First-principles data

gas-phase reaction Ta2Br10 → 2 TaBr5; PBE0-D3(BJ) (remark: not checked against measurements); ΔH_diss(298 K) 60.2 kJ mol⁻¹; reaction entropy change, ΔSr, at 298 K and 1 bar 196 J/(mol K)